First-principles data

crystal	symmetry	case	functional	result	measured
FeRhO6S	C2, monoclinic	-	r2SCAN+U+rVV10	density ρ 4.29 g/cm3; ΔE vs. competing phases 144 meV atom⁻¹	-
Mo2WN6	Cmcm, orthorhombic	-	r2SCAN+rVV10	density ρ 9.01 g/cm3; ΔE vs. competing phases 32 meV atom⁻¹; atomization energy per atom 5.94 eV atom⁻¹	-
Mg3Ba2O5	Cmcm, orthorhombic	-	r2SCAN meta-GGA	density ρ 4.91 g/cm3; atomization energy per atom 5.16 eV atom⁻¹	-
BeCoMn2	P42/mnm, tetragonal	-	r2SCAN meta-GGA	density ρ 6.50 g/cm3; ΔE vs. competing phases 136 meV atom⁻¹; atomization energy per atom 3.86 eV atom⁻¹; DOS at E_F 0.35 per eV per atom	-
Cu2AsF	P21, monoclinic	-	r2SCAN+rVV10	density ρ 6.14 g/cm3; ΔE vs. competing phases 54 meV atom⁻¹; atomization energy per atom 3.76 eV atom⁻¹; DOS at E_F 0.21 per eV per atom	-
NiAuO5N	P63/m, hexagonal	-	r2SCAN+rVV10	density ρ 5.67 g/cm3; ΔE vs. competing phases 148 meV atom⁻¹; atomization energy per atom 3.86 eV atom⁻¹	-
Mo2O3 (molybdenum(III) oxide)	Ia-3, cubic	-	r2SCAN+U	density ρ 6.41 g/cm3	-
ZrNbMn2FeZn	C2/m	-	r2SCAN meta-GGA	density ρ 7.54 g/cm3; atomization energy per atom 4.21 eV atom⁻¹; DOS at E_F 0.858 per eV per atom	-
Mo2CoNiPt3	C2/m	no spin	r2SCAN meta-GGA	density ρ 15.33 g/cm3; atomization energy per atom 5.54 eV atom⁻¹; DOS at E_F 0.954 per eV per atom	-
In9B	Pmmn, orthorhombic	-	r2SCAN meta-GGA	density ρ 7.07 g/cm3; atomization energy per atom 2.73 eV atom⁻¹; DOS at E_F 0.38 per eV per atom	-
As8O21	C2, monoclinic	nonmagnetic calculation	r2SCAN meta-GGA	density ρ 4.36 g/cm3; atomization energy per atom 3.90 eV atom⁻¹	-
Sr2YAlO5	P21/c	-	r2SCAN meta-GGA	density ρ 4.68 g/cm3; ΔE vs. competing phases 2 meV atom⁻¹; atomization energy per atom 6.21 eV atom⁻¹	-
FeCu2F6	Pnnn, orthorhombic	-	r2SCAN+U	density ρ 4.35 g/cm3; ΔE vs. competing phases 59 meV atom⁻¹	-
Hg4SiO4	P-1, triclinic	-	r2SCAN+rVV10	density ρ 9.44 g/cm3; ΔE vs. competing phases 35 meV atom⁻¹; atomization energy per atom 3.34 eV atom⁻¹	-
Al3Mo2Sr3	Cmcm, orthorhombic	-	r2SCAN meta-GGA	density ρ 3.76 g/cm3; atomization energy per atom 3.58 eV atom⁻¹	-
TiHfNiLa4N7	P42mc, tetragonal	-	GGA-PBEsol	density ρ 7.25 g/cm3; ΔE vs. competing phases 49 meV atom⁻¹; DOS at E_F 0.21 per eV per atom	-
GeRuSiO6	P21, monoclinic	-	r2SCAN meta-GGA	density ρ 4.60 g/cm3; ΔE vs. competing phases 72 meV atom⁻¹; atomization energy per atom 5.48 eV atom⁻¹; DOS at E_F 0.07 per eV per atom	-
LuYVMnC3	Cm	-	r2SCAN meta-GGA	density ρ 7.09 g/cm3; ΔE vs. competing phases 35 meV atom⁻¹; atomization energy per atom 6.06 eV atom⁻¹; DOS at E_F 0.23 per eV per atom	-
NiMgCuO4	P-1, triclinic	-	r2SCAN+U	density ρ 5.01 g/cm3; ΔE vs. competing phases 46 meV atom⁻¹	-
MoCrGaTe4	P-1, triclinic	-	r2SCAN+rVV10	density ρ 5.91 g/cm3; ΔE vs. competing phases 170 meV atom⁻¹; atomization energy per atom 3.47 eV atom⁻¹; DOS at E_F 0.13 per eV per atom	-
Mo5Cr2YO12	R3, rhombohedral	-	r2SCAN+U	density ρ 6.15 g/cm3; ΔE vs. competing phases 48 meV atom⁻¹	-
CdAg2SiS4	Pmn21, orthorhombic	-	r2SCAN+rVV10	density ρ 4.60 g/cm3; ΔE vs. competing phases -7 meV atom⁻¹; atomization energy per atom 3.66 eV atom⁻¹	-
CrTi3C	P4/mmm, tetragonal	-	r2SCAN meta-GGA	density ρ 5.04 g/cm3; ΔE vs. competing phases 96 meV atom⁻¹; atomization energy per atom 5.39 eV atom⁻¹; DOS at E_F 0.69 per eV per atom	-
GeS2 (germanium disulfide)	Fd-3m, cubic	-	r2SCAN meta-GGA	density ρ 3.86 g/cm3; ΔE vs. competing phases 164 meV atom⁻¹; atomization energy per atom 3.50 eV atom⁻¹	GeS2 (orthorhombic, Fdd2): density = 3.01 g/cm³ (298 K); GeS2 (phase not stated): cohesive energy = 3.63 eV per atom (heats of formation)